When the hexagonal Ti₃IrPtIn₃ (0001) surface [P-6] (terminated by 3 Ti, with IrPtIn₃ beneath) is calculated with DFT-r2SCAN, the work function is 2.99 eV.

We ran DFT-r2SCAN on the rhombohedral Y₆RuO₁₂ (21-34) surface [R-3] (terminated by 2 O, with Y₂O beneath) and found that its work function is 5.00 eV.

When the (110) surface of Ba12Ga3O4 [Im-3] (ending in 2 Ba over Ba2Ga2O2) is calculated with r2SCAN+rVV10, the work function is 2.12 eV.

We ran DFT-r2SCAN on the tetragonal CoNiSi₄ (1 0 0) surface [P4/mmm] (terminated by half a layer of NiSi₂, with CoSi₂ beneath) and found that its work function is 4.98 eV.

We ran DFT-r2SCAN on the orthorhombic Pt₂Al (2 1 0) surface [Pnma] (PtAl-terminated, with Pt beneath) and found that its work function is 5.06 eV.

We ran DFT-r2SCAN on the Heusler Ni₂TiGa (1 0 0) surface (terminated by 2 Ni, with TiGa beneath) and found that its work function is 4.61 eV.

When the orthorhombic CaAg (1 1 0) surface [Cmcm] (Ag-terminated, with Ca beneath) is calculated with DFT-r2SCAN, the work function is 3.44 eV.

When the triclinic ZnVSF₅ (0 1 0) surface [P-1] (terminated by 2 F (out of 3 F), with V beneath) is calculated with DFT-r2SCAN, the work function is 6.28 eV.

When the tetragonal NiRhAs (1 1 1) surface [P4/nmm] (As-terminated, with Rh beneath) is calculated with DFT-r2SCAN, the work function is 4.92 eV.

We ran DFT-r2SCAN on the (101) surface of Zr2Rh [I4/mcm] (ending in Zr over Rh) and found that its work function is 3.71 eV.

When the (10-1) surface of Ba8IrPtAu2 [P2/m] (ending in 2 Ba over 2 Ba and IrPtAu2) is calculated with DFT-r2SCAN, the work function is 2.46 eV.

We ran DFT-r2SCAN on the rhombohedral Sr₅Al₉ (01-12) surface [R-3m] (Sr-terminated, with Al and Sr beneath) and found that its work function is 2.45 eV.